## AlN, interstitial Ni, at the global minimum of its migration energy profile
HSE06 results
remark: the supercell may bias an open shell's anisotropy; not checked against measurements
min eig(Pij), elastic dipole tensor, q = +2, EF − E_VBM = 0 (positive for expansion): 6.0 eV
middle principal elastic dipole moment at charge +2, Fermi level at VBM (sign convention: positive expands the crystal): 6.0 eV
highest principal component of the elastic dipole tensor, P_max (charge state +2, Fermi level at the valence band maximum, positive for expansion of the host): 17.6 eV

## La₂Zn₅Pb [Cmcm], r2SCAN-relaxed structure, a < c < b
r²SCAN with spin–orbit coupling results
ballistic conductance per unit area across the (111) plane: 0.349 ×10¹⁵ S/m²

## CH₃N(CH₃)CHC(CH₃)O on Ni-terminated δ-Ni₂Si(100), axes b < a < c
optB88-vdW//rev-vdW-DF2 results
remark: the same calculation in rev-vdW-DF2 missed its lab check
energy of formation from CH₄(g), H₂O(g), NH₃(g) and H₂(g): 3.54 eV

## bare (1̄11) surface of monoclinic HfO₂, C atom (in C2H6N; bonded to 3 H and N; C-N 1.45 Å) of reacted SiMe2(NMe2)2 (split into C4H12NSi (on Hf and O) and C2H6N (on Hf)), θ = 0.76 nm⁻²
HSE06 ΔSCF on r²SCAN+rVV10 geometries results
remark: not checked against measurements; other products may be lower
C 1s binding energy shift relative to C bonded to 3 H and one N in gas-phase SiMe2(NMe2)2: -0.58 eV

## amorphous In-Ga-Zn-O (In:Ga:Zn = 5:1:6), O atom (bonded to 3 In and 1 Zn; 3.94 Å from the defect) at an O vacancy (charge +2; the missing O was bonded to 4 In; nearest metals In at 1.8 Å, In at 2.2 Å, In at 2.2 Å, In at 2.8 Å and In at 3.6 Å)
HSE06 on r²SCAN geometries results
remark: such values missed their lab check; a learned potential made the glass; includes a lasting rearrangement of the glass; the sign means little, as η is near 1
¹⁷O QCC (C_Q): 1.23 MHz

## 2H-WS2 [P63/mmc], Zr on W's site, in the growth that favours it most, with chemical potentials relative to the elements of -2.75 eV for Zr and -0.09 eV for W
r²SCAN+rVV10 with HSE06 band edges results
remark: the defect may not keep this charge in a larger cell; not checked against measurements
defect formation energy at the valence band maximum (q = +1): 2.31 eV

## cyclo[C(C(CH₂)₂)CH(O)CHC(CH₂)CHCH](ads) + O(ads) → cyclo[C(C(CH₂)₂)CH(O)CHC(CH)CHCH](ads) + OH(ads) on Ru(0001)
RPBE//rev-vdW-DF2 results
Ea relative to separately adsorbed reactants: 1.98 eV

## Hf₀.₅Zr₀.₅O₂ (Pca2₁) doped with Ce at 6.25% of the cation sublattice, (001) film, +2% biaxial strain, Hf₁₅Zr₁₅Ce₂O₆₄ SQS cell, homogeneous polarization switching via Pbcm with O crossing the cation planes
r²SCAN results
remark: the same calculation in r2SCAN+rVV10 missed its lab check; real films switch at far lower fields
intrinsic switching field from the maximum slope of the energy path, forward: 15.8 MV/cm
Ec (intrinsic, max. path slope, backward): 15.7 MV/cm

## a C dangling bond (backed by three C, a C on a Si site of the top layer) near the interface of SiO2 on the polar faces of 4H-SiC (model 4), 0.9 Å into the 4H-SiC from interface 1, the Si face, (0001), of 4H-SiC against SiO2, total charge 0, reaction: C-H + HF → C-F + H2
r²SCAN+rVV10 results
remark: one path at one site in one model; an end point may not be fully relaxed; not checked against measurements
ΔE = E_final − E_initial: 0.96 eV

## CH₃N(CH₂)CH₂CH₂N(CH₃)CH₃ adsorbed on the Al/Ni-terminated NiAl(110) surface
r²SCAN+rVV10//rev-vdW-DF2 results
remark: the same calculation in rev-vdW-DF2 missed its lab check
E_f [CH₄(g)/NH₃(g)/H₂(g) reference]: 5.63 eV

## dissociation of adsorbed Mo(NH)I into adsorbed Mo(NH) and I on Mo/N-terminated β-Mo₂N(001)
rev-vdW-DF2 results
remark: the program warned about an electronic state
Mo-I separation at the saddle point for the dissociating bond: 3.59 angstrom
imaginary frequency of the transition state (magnitude, rigid slab): 36 cm-1
q_Bader(ads) at the TS: -0.73 e
E_ZPE(TS) − E_ZPE(IS): -0.02 eV

## the gas-phase dissociative electron attachment e⁻ + MoO2Cl(NEt2) → MoO2(NEt2) + Cl⁻
r²SCAN-D4//ωB97X-D3(BJ) results
remark: not checked against measurements
thermodynamic threshold energy at 0 K: 0.91 eV

## restructured amorphous SiO₂ surface bearing free OH groups following uptake of 0.7 HF per nm², A = 1.45 nm² per surface cell
r²SCAN+rVV10 results
remark: a rebuilt layer, which a real surface needn't reach; one patch of a glass that a learned potential made
highest occupied state of the slab's upper half relative to the vacuum level: -8.72 eV
conduction band minimum of the slab's upper half relative to vacuum: -2.35 eV

## antipolar Pbca phase of ZrO₂ with 18.8% Ti substitution on the cation sublattice, no applied stress, one SQS realization with cell contents Zr₂₆Ti₆O₆₄
r²SCAN+rVV10 results
effective CN of Ti: 6.4
d_mean(Ti), bond length: 2.040 angstrom
effective CN of Zr: 6.8
d_mean(Zr), bond length: 2.141 angstrom
effective CN of O: 3.4
d_mean(O), bond length: 2.115 angstrom

## Ru(EtCp)2 adsorbed on amorphous Al2O3 with 7.2 OH per nm², coverage 0.45 × 10¹⁴ cm⁻², molecular state
r²SCAN+rVV10 results
remark: one small patch, and a learned potential made the glass; the surface is metastable, as it has a lower form
q_ads (Bader, net): 0.04 e
adsorbate-induced shift of the vacuum level: -0.17 eV

## the reaction SiBr2CH3* → CH3* + SiBr2* on Si-terminated C49-TiSi2(021) (axes a < c < b)
optB88-vdW//rev-vdW-DF2 results
remark: not checked against measurements
ΔrE for separately adsorbed species: -0.18 eV

## dissociation of adsorbed Mo(OH) into MoO* and H* on Si-terminated Mo₃Si(110)
harmonic transition-state theory on RPBE//rev-vdW-DF2 results
remark: the barrier may be too low, as DFT didn't follow the whole path
log10(kf/s⁻¹) at 200 °C: -1.3
log10(kf/s⁻¹) at 300 °C: 1.1
log10(kf/s⁻¹) at 400 °C: 2.7
log10(k_rev/s⁻¹) at 300 °C, per site at unit coverages: 3.8

## dissociation of surface-bound cyclo[CH₂CH₂CH₂CH₂CH] into cyclo[CH₂CH₂CH₂CHCH]* and H* on NiSi₂(111) terminated by Si
optB88-vdW//rev-vdW-DF2 results
remark: the same calculation in rev-vdW-DF2 missed its lab check
activation energy (Ea) relative to the adsorbed reactant state: 1.52 eV

## low-density amorphous InGaZnO₄ (5.53 g/cm³), hydroxyl's H at an O vacancy holding two H (charge +2)
r²SCAN results
remark: such values missed their lab check, which had only other elements; a learned potential made the glass; some sites include a lasting rearrangement of the glass
absolute ²H quadrupole coupling constant C_Q, averaged over 8 sites: 0.241 MHz
lowest absolute value of C_Q(²H) across 8 sites: 0.182 MHz
upper end of the range of ²H C_Q magnitudes at 8 sites: 0.287 MHz
standard deviation (1σ) of the magnitude of the ²H quadrupolar coupling constant C_Q over 8 sites: 0.040 MHz

## bare W(110), reaction MeSO3H → O3SMe* + H* (by O-H scission; MeSO3H = methanesulfonic acid), 1.13 nm² cell, gas at 10 Pa
transition-state theory on rev-vdW-DF2//r²SCAN+rVV10 results
remark: this method missed its lab check on sticking probabilities; a lower, reacted state exists; an upper limit; no saddle was found
log10 of the probability of reaction per gas-surface collision at 250 °C: 0.0

## MgO, migration of the Cu interstitial, path: the lowest for long-range travel, charge +1
HSE06 results
remark: not checked against measurements
migration barrier: 0.27 eV
volume of migration, defined as +∂Em/∂p: 1.2 Å3
biaxial strain sensitivity of the activation energy for migration, (001) plane, tension positive, signed minimum over orientations: -230 meV/%
biaxial strain sensitivity of the activation energy for migration, (001) plane, tension positive, signed maximum over orientations: 90 meV/%
lower limit over orientations of the slope of hopping barrier versus tensile strain, uniaxial loading along [110]: -155 meV/%
max. dE_m/dε over orientations (uniaxial stress ∥ [110], tensile ε > 0): 43 meV/%

## Si₂N₂O [Cmc2₁], substitutional Cr on the Si site, charge-state-specific ground-state geometry
DD-r²SCAN results
remark: not checked against measurements
E(-/2-) - E_VBM: 5.94 eV
shift per unit pressure of the (-1/-2) defect level measured from the valence band edge, ET − EV: 33 meV/GPa
d[EC − ε(-1/-2)]/dP: 31 meV/GPa

## Si, pair made of an In substitutional and the Si self-interstitial, charge 0, spin 1/2, about Cs symmetry, nucleus: Si with 4 Si at 2.36 to 2.37 Å, 4.35 Å from the atom with the most spin, mean of 2 alike
DD-PBE0 on HSE06 geometries results
remark: probably depends on the cell's size; the isotropic part lacks core polarization
Fermi-contact hyperfine coupling a for silicon-29: -56.8 MHz
anisotropic HF interaction constant b for ²⁹Si (defined by A∥ = a + 2b): -0.85 MHz

## gaseous IrO2F, name: fluorodioxoiridium
ωB97M-V//ωB97X-D3(BJ) results
O 2p contribution to the orbital occupied by the extra electron at the optimized anion geometry: 52 %
Ir 5d contribution to the orbital occupied by the extra electron at the optimized anion geometry: 46 %
excess-electron orbital RMS radius (optimised anion): 1.4 angstrom

## fragmentation of gas-phase HfCl₄(NH₃)⁺ to NH₃⁺ and neutral HfCl₄
ωB97M-V//ωB97X-D3(BJ) results
remark: not checked against measurements
energy of dissociation at 0 K: 1.06 eV

## dysprosium-doped Hf₀.₅Zr₀.₅O₂ in the polar Pca2_1 phase, Dy on 18.8% of cation sites with compensating V_O on 4.69% of O sites, cell and ions relaxed to zero stress, single Hf₁₃Zr₁₃Dy₆O₆₁ SQS cell, single-domain state, 1 along the long axis, 3 along P measured from the fluorite phase
r²SCAN+rVV10 results
remark: not checked against measurements; the polar phase is strongly distorted; a more distorted form of the stress-free polar phase is lower; functionals disagree widely
piezoelectric tensor component e33: -0.23 C m⁻²

## GaN, substitutional Na on the Ga site, spin magnetic moments of 3 and 2 μB in charge states +1 and 0, respectively
r²SCAN + one-dimensional multiphonon theory with HSE06 coupling results
remark: the spin is unsure; such values missed their lab check badly, and real capture can be far faster
hole capture cross section by direct multiphonon emission at 300 K for the defect in charge state 0: 1.6e-15 cm²

## tetragonal (P42/nmc) ZrO2 with Sr on 3.12% of the cation sites and compensating vacancies on 1.56% of the O sites, clamped to the polar phase's (111) plane at -1% biaxial strain, in its own lowest orientation, one quasi-random Zr31SrO63 cell
r²SCAN results
remark: not checked against measurements
shortest lattice parameter of the pseudocubic cell: 5.114 angstrom
intermediate pseudocubic lattice constant: 5.114 angstrom
longest edge of the pseudocubic cell: 5.243 angstrom

## non-crystalline Ga-Zn oxide of metal composition Ga:Zn = 1:5, O atom (bonded to 1 Ga and 3 Zn; 3.52 Å from the defect) at an O vacancy holding one H (charge +1; as H on metal; the missing O was bonded to 1 Ga and 2 Zn; nearest metals Ga at 1.9 Å, Zn at 2.0 Å, Zn at 2.6 Å, Zn at 2.8 Å and Zn at 2.9 Å)
LAK on r²SCAN geometries results
remark: such values missed their lab check; a learned potential made the glass; includes a lasting rearrangement of the glass
¹⁷O QCC (C_Q): -3.07 MHz

## the aqueous cleavage of the P-O bond of PO(OH)2-OSi(OH)3 (a cluster model of phosphosilicate glass) by HF2⁻, 3 further explicit waters, etchant at 1 mol/L, associative path
r²SCAN-D4/SMD//B3LYP-D4 results
remark: this method missed its lab check; the change with temperature is unreliable
log10 of the reaction rate per bond in 1/s from the Eyring equation at 80 °C with 1 M etchant: -3.4

## wurtzite Al0.75Sc0.25N with Ga on 25% of the cation sites, stress-free, one quasi-random Al24Sc12Ga12N48 cell, uniform polarization reversal through the layered hexagonal structure
PBEsol results
remark: the same calculation in r2SCAN+rVV10 missed its lab check; real films switch at far lower fields
intrinsic switching field from the maximum slope of the energy path, forward: 18.6 MV/cm
Ec (intrinsic, max. path slope, backward): 18.5 MV/cm

## LuNiSi₂ [Cmcm], r2SCAN-relaxed structure, a < c < b
r²SCAN + Boltzmann transport with a constant mean free path results
remark: this method missed its lab check; a component's sign depends on the scattering that is assumed
low-field Hall coefficient R0 for H ∥ a at T = 295 K: 3.58 ×10⁻¹⁰ m³/C
ordinary RH at 295 K (H ∥ b, low-field limit, negative if electron-like): 1.02 ×10⁻¹⁰ m³/C
295 K low-field ordinary Hall coefficient (B along c, electrons negative, holes positive): 0.671 ×10⁻¹⁰ m³/C
orientationally averaged weak-field ordinary Hall coefficient at 295 K: 1.76 ×10⁻¹⁰ m³/C